{"compound": "amorphous In-Ga-Zn oxide (In:Ga:Zn = 4:2:3)", "system": "In atom (with a share of the trapped electrons; neighbours O at 2.18, 2.21 and 2.21 Å; nearest metal Zn at 2.65 Å; 3.98 Å from the defect) at an O vacancy holding one H (charge -1; as H on metal; the missing O was bonded to 2 In and 2 Zn; nearest metals Zn at 1.8 Å, Zn at 1.9 Å, In at 2.1 Å, In at 2.5 Å and Zn at 3.6 Å)", "method": "LAK ΔSCF on r2SCAN geometries", "remark": "not checked against measurements; a learned potential made the glass; it may ionize in a larger cell; metals trap two of the electrons, and in HSE06 such forms are almost never as stable as charge +1; without the cell's charged background, about 0.2 eV higher per unit of positive charge", "core-level In 3d binding-energy shift (relative to its element's mean in the defect-free film) [eV]": -0.32}
{"compound": "dissociative electron attachment to gas-phase CH3I yielding CH3⁻ + I", "method": "ωB97M-V//ωB97X-D3(BJ)", "remark": "not checked against measurements", "thermochemical threshold energy at 0 K [eV]": 2.26}